A Zn atom (bonded to 4 O; 3.29 Å from the defect) at interstitial H (charge +1; as a hydroxyl; nearest metals Ga at 2.5 Å, In at 2.7 Å, In at 3.0 Å, Zn at 3.0 Å and Ga at 3.1 Å) in amorphous In-Ga-Zn oxide (In:Ga:Zn = 1:2:1) was studied in HSE06 on r²SCAN geometries (remark: such values missed their lab check; a learned potential made the glass), where its zinc-67 quadrupolar coupling C_Q equals 28.9 MHz. Within HSE06 on r²SCAN geometries, a Zn atom (bonded to 4 O; 2.73 Å from the defect) at an O vacancy (charge +2; the missing O was bonded to 2 In and 2 Zn; nearest metals In at 2.4 Å, Zn at 2.5 Å, Zn at 2.7 Å, In at 2.8 Å and Zn at 2.9 Å) in amorphous In-Zn oxide (In:Zn = 1:2) (remark: such values missed their lab check; a learned potential made the glass; includes a lasting rearrangement of the glass) is found to have a zinc-67 quadrupolar coupling C_Q of 25.3 MHz. Within HSE06 on r²SCAN geometries, a Zn atom (bonded to 4 O; 3.75 Å from the defect) at interstitial H (charge -1; as H on metal; nearest metals In at 1.8 Å, Zn at 1.8 Å, Zn at 2.8 Å, Zn at 2.9 Å and Zn at 3.0 Å) in In-Zn-O in the amorphous phase (In:Zn at. ratio 1:5) (remark: such values missed their lab check; a learned potential made the glass; usually not the lowest form at this charge) is found to have a zinc-67 quadrupolar coupling C_Q of -21.4 MHz. Within HSE06 on r²SCAN geometries, a Zn atom (bonded to 4 O; 3.94 Å from the defect) at an O vacancy (charge 0; the missing O was bonded to 1 Ga and 3 Zn; nearest metals Zn at 1.4 Å, Zn at 1.8 Å, Zn at 1.9 Å, Ga at 3.0 Å and Zn at 3.4 Å) in Ga-Zn-O in the amorphous phase (Ga:Zn at. ratio 1:5) (remark: such values missed their lab check; a learned potential made the glass; includes a lasting rearrangement of the glass) is found to have a zinc-67 quadrupolar coupling C_Q of 19.0 MHz. Within LAK on r²SCAN geometries, a Zn atom (bonded to 5 O; 3.01 Å from the defect) at an O vacancy (charge +2; the missing O was bonded to 4 Zn; nearest metals Zn at 1.8 Å, Zn at 1.9 Å, Zn at 2.0 Å, Zn at 2.1 Å and Zn at 3.0 Å) in amorphous In-Zn oxide (In:Zn = 1:3) (remark: such values missed their lab check; a learned potential made the glass) is found to have a zinc-67 quadrupolar coupling C_Q of 19.0 MHz. Within HSE06 on r²SCAN geometries, a Zn atom (bonded to 4 O; to 5 O without the defect; 2.71 Å from the defect) at interstitial H (charge +1; as a hydroxyl; nearest metals Ga at 2.3 Å, Zn at 2.4 Å, Ga at 2.4 Å, Ga at 2.6 Å and Zn at 2.7 Å) in amorphous Ga-Zn oxide (Ga:Zn = 1:2) (remark: such values missed their lab check; a learned potential made the glass) is found to have a zinc-67 quadrupolar coupling C_Q of 18.8 MHz. Within LAK on r²SCAN geometries, a Zn atom (bonded to 5 O at 1.97 to 2.14 Å) in In-Ga-Zn oxide (amorphous, 1:3:6 metal atomic ratio) (melt-quench model no. 5, without defects) (remark: such values missed their lab check; a learned potential made the glass) is found to have a zinc-67 quadrupolar coupling C_Q of 6.2 MHz.